Simulation summary

Crystal	System	Method	Remark	Result
indiffusion of atomic oxygen at the aluminum/ruthenium-terminated RuAl(110) surface	1.3 O atoms per nm², from the lowest-energy adsorption site to the lowest-energy subsurface site at depth ≤ 2.15 Å	RPBE + harmonic transition-state theory on rescaled rev-vdW-DF2 geometries and vibrations	not checked against measurements	lg(k/s⁻¹) at 200 °C -11.7; lg(k/s⁻¹) at 300 °C -7.3; lg(k/s⁻¹) at 400 °C -4.1
BPSG with an atomic ratio B:P:Si = 3:2:14 (modeled as Si$_{28}$B$_6$P$_4$O$_{75}$)	reaction P=O + HCl → P(Cl)-OH of one molecule with one P=O bond, 1.45 Å P=O bond (chosen for low TS and low product), P attacked with 4 O neighbours, the O of the double bond with 1 P neighbours	transition-state theory on r2SCAN+rVV10	not checked against measurements; the glass is a bond-switching model; may be several orders of magnitude too high; no tunnelling or back reaction	base-10 logarithm of the unimolecular rate constant in s⁻¹ for reaction of the pre-reactive complex at 25 °C -8.2; reaction rate per bond at 25 °C in equilibrium with a gas reservoir at 1 bar (log10 of the value in s⁻¹) -8.2
migration of atomic oxygen into the Ru(10$\bar{1}$5) stepped surface	most weakly bound O adatom at a coverage of 14.8 atoms/nm² (15 per cell), the rest remaining adsorbed, from its most stable surface site to its most stable subsurface site within 2.15 Å of the surface	r2SCAN+rVV10 + harmonic transition-state theory on rescaled rev-vdW-DF2 geometries and vibrations	not checked against measurements; the highest saddle may be that of a move along the surface	lg(k/s⁻¹) at 200 °C -12.3; lg(k/s⁻¹) at 300 °C -7.9; lg(k/s⁻¹) at 400 °C -4.8
phosphorus outdiffusion at the silicon-terminated (111) surface of C54 TiSi$_2$	a < b < c setting, P coverage 1.5 nm⁻², outward, lowest-energy site ≤ 2.15 Å deep → lowest-energy surface site	rev-vdW-DF2 + harmonic transition-state theory	not checked against measurements; the clean surface is partly reconstructed; a host atom moved far off its site; metastable, as a structure with a displaced host atom lies over 1 eV lower; the saddle leads to a state with a displaced host atom	lg(k/s⁻¹) at 200 °C 5.1; lg(k/s⁻¹) at 300 °C 6.4; lg(k/s⁻¹) at 400 °C 7.4
outward hopping of B at the Si termination of NiSi$_2$(111)	2.0 at./nm² of B, subsurface-to-surface migration between the most stable sites, starting depth up to 2.58 Å	rev-vdW-DF2 + harmonic transition-state theory	not checked against measurements; a host atom moved far off its site; metastable, as a structure with a displaced host atom lies lower; a lower route may have been missed; a lower minimum on the inner side makes the barrier from there higher; rough, as the saddle is mainly a motion of other atoms; the saddle leads to a state with a displaced host atom	lg(k/s⁻¹) at 200 °C 9.5; lg(k/s⁻¹) at 300 °C 10.2; lg(k/s⁻¹) at 400 °C 10.6
inward diffusion of N at the stepped Ir(211) surface	the most weakly bound atom of an adsorbed layer of 5.5 N atoms/nm² (4 per cell), with the others left on the surface, from its most stable site on the surface to that up to 2.15 Å deep	BEEF-vdW + harmonic transition-state theory on rescaled rev-vdW-DF2 geometries and vibrations	not checked against measurements; metastable, as a structure with two adatoms bonded lies lower	lg(k/s⁻¹) at 200 °C -9.6; lg(k/s⁻¹) at 300 °C -5.7; lg(k/s⁻¹) at 400 °C -3.0
inward diffusion of Cl at the Ni-terminated δ-Ni2Si(100) surface	axes b < a < c, 1.9 Cl atoms/nm², from its most stable site on the surface to that 2.15 to 4.3 Å deep	BEEF-vdW + harmonic transition-state theory on rescaled rev-vdW-DF2 geometries and vibrations	not checked against measurements; a whole plane shifted sideways, so it may depend on the slab's size; the saddle leads to a state with a displaced host atom	lg(k/s⁻¹) at 200 °C -67.9; lg(k/s⁻¹) at 300 °C -53.9; lg(k/s⁻¹) at 400 °C -44.1
outward diffusion of H at the TiN(100) surface	the most weakly bound atom of an adsorbed layer of 9.8 H atoms/nm² (7 per cell), with the others left on the surface, from its most stable site 2.15 to 4.3 Å deep to that up to 2.15 Å deep, no tunneling	BEEF-vdW + harmonic transition-state theory on rescaled rev-vdW-DF2 geometries and vibrations	not checked against measurements	lg(k/s⁻¹) at 200 °C 9.1; lg(k/s⁻¹) at 300 °C 9.9; lg(k/s⁻¹) at 400 °C 10.4
migration of the N atom deeper into IrSi at its Si-terminated (011) surface	cell axes with b < a < c, weakest-bound atom of 5.1 N/nm² adsorbed (4 per cell), the other adatoms kept on the surface, from the most stable surface site into the most stable site within the top 2.15 Å	r2SCAN+rVV10 + harmonic transition-state theory on rescaled rev-vdW-DF2 geometries and vibrations	not checked against measurements; the layer reconstructs the surface, and other reconstructions may be lower; metastable, as a structure with two adatoms bonded lies lower; a whole plane shifted sideways, so it may depend on the slab's size; the saddle leads to a state with another adatom moved	lg(k/s⁻¹) at 200 °C -15.2; lg(k/s⁻¹) at 300 °C -10.3; lg(k/s⁻¹) at 400 °C -6.8
amorphous CaMgSi2O6	reaction Si-O + NH3 → Si-NH2 + H-O of one molecule with one Si-O bond, at one 1.7 Å bond picked for a low transition state, with the attacked Si bonded to 5 O, and the leaving O to 2 Si at an angle of 126° to the bond	transition-state theory on r2SCAN+rVV10	not checked against measurements; a learned potential made the glass; other bonds change too; may be several orders of magnitude too high; the search is unsure in glasses with a metal; includes the molecule's move from another atom, where it may react more easily; rough, as the saddle's unstable mode wasn't resolved; no tunnelling or back reaction	base-10 logarithm of the unimolecular rate constant in s⁻¹ for reaction of the pre-reactive complex at 25 °C 3.2
amorphous GeS2	reaction S-S + NH3 → S-NH2 + H-S of one molecule with one S-S bond, at one 2.05 Å bond picked for a low transition state and for a low product, with the attacked S bonded to 1 S and 1 Ge, and the leaving S to 1 S and 1 Ge at an angle of 104° to the bond	transition-state theory on r2SCAN+rVV10	not checked against measurements; a learned potential made the glass; other bonds change too; may be several orders of magnitude too high; includes the molecule's move from another atom, where it may react more easily; no tunnelling or back reaction	base-10 logarithm of the unimolecular rate constant in s⁻¹ for reaction of the pre-reactive complex at 25 °C -19.9
outward diffusion of N at the W(110) surface	the most weakly bound atom of an adsorbed layer of 10.5 N atoms/nm² (6 per cell), with the others left on the surface, from its most stable site up to 2.15 Å deep to that on the surface	r2SCAN+rVV10 + harmonic transition-state theory on rescaled rev-vdW-DF2 geometries and vibrations	not checked against measurements; the saddle leads to a state with another adatom moved	lg(k/s⁻¹) at 200 °C -0.7; lg(k/s⁻¹) at 300 °C 1.7; lg(k/s⁻¹) at 400 °C 3.4
inward diffusion of P at the stepped Rh(211) surface	1.4 P atoms/nm², from its most stable site on the surface to that 2.15 to 4.3 Å deep	rev-vdW-DF2 + harmonic transition-state theory	not checked against measurements; a lower route may have been missed	lg(k/s⁻¹) at 200 °C -31.4; lg(k/s⁻¹) at 300 °C -23.8; lg(k/s⁻¹) at 400 °C -18.4
non-crystalline Si$_2$N$_2$O	reaction Si-O + CH3OH → Si-OCH3 + H-O of one molecule with one Si-O bond, single site chosen for a low-energy TS and product: bond length 1.63 Å, Si under attack bound to 3 O and 1 N, departing O bound to 2 Si with a bond angle of 120°	transition-state theory on r2SCAN+rVV10	not checked against measurements; a learned potential made the glass; may be several orders of magnitude too high; the attacked bond doesn't fully break; no tunnelling or back reaction	base-10 logarithm of the unimolecular rate constant in s⁻¹ for reaction of the pre-reactive complex at 25 °C -2.8; reaction rate per bond at 25 °C in equilibrium with a gas reservoir at 1 bar (log10 of the value in s⁻¹) -3.0
non-crystalline Zn$_2$SiO$_4$	reaction Zn-O + H2 → Zn-H + H-O of one molecule with one Zn-O bond, single 3.36 Å bond chosen for low E$_{TS}$, 3 O around the attacked Zn, 1 Si and 2 Zn around the leaving O, whose other bonds make 65°, 113° and 139° with this one	transition-state theory on r2SCAN+rVV10	not checked against measurements; a learned potential made the glass; other bonds change too; the search is unsure in glasses with a metal; reducing the cations instead may be far more favourable; the attacked bond doesn't fully break; a higher saddle may lie on the way; no tunnelling or back reaction	base-10 logarithm of the unimolecular rate constant in s⁻¹ for reaction of the pre-reactive complex at 400 °C 9.9; base-10 logarithm of the unimolecular rate constant in s⁻¹ for reaction of the pre-reactive complex at 900 °C 10.6
inward diffusion of N at the Si-terminated hexagonal MoSi$_2$(10$\bar{1}$1) surface	5.6 nitrogen adatoms per square nanometer (4 per cell), all left on the surface but the most weakly bound, which moves from its best buried site no deeper than 2.15 Å to its best site 2.15 to 4.3 Å deep	rev-vdW-DF2 + harmonic transition-state theory	not checked against measurements; the layer reconstructs the surface, and other reconstructions may be lower; metastable, as a structure with another adatom moved lies lower; a lower route may have been missed	lg(k/s⁻¹) at 200 °C -9.9; lg(k/s⁻¹) at 300 °C -5.9; lg(k/s⁻¹) at 400 °C -3.1